Simulation summary

DFT-LDA predicts that CaMn2SbBi (P3m1, #156) (+0.8% axial strain in the [11-20] direction) has a largest atomic spin magnetic moment of 3.280 Bohr magnetons.